Calculated properties

crystal, space group, method, result
Sr₂CaCu₉ intermetallic, R3̄m, r2SCAN meta-GGA, Cu–Cu nearest-neighbor distance 2.47 angstrom; minimum Ca–Cu interatomic distance 3.02 angstrom; minimum Sr–Cu interatomic distance 3.06 angstrom
rubidium silver vanadium sulfide Rb₂AgVS₄, Fddd, HSE06 hybrid DFT, computed smallest valence-to-conduction band separation at the same k-point 2.48 eV; computed band gap with SOC 2.35 eV
HfRh₃Al₂ intermetallic, P4/mmm, r2SCAN meta-GGA, bare Drude plasma energy 5.08 eV; minimum unscreened ħω_p over polarizations 4.68 eV; lowest plasmon excitation energy 15.76 eV; −ε′/ε″ (633 nm) 0.01; solar absorptivity of the opaque material 44 %; visible light transmission (VLT) through a 10 nm film 27 %
SrSeO₄, Cmcm, r2SCAN meta-GGA, electron density-of-states effective mass 0.58 m_e; NC (300 K) 1.1e+19 cm⁻³; energy separation to the next conduction band 0.99 eV; valence-band hole effective mass 4.5 m_e; valence-band density-of-states effective mass 6.8 m_e; effective density of states in the valence band at 300 K 4.4e+20 cm⁻³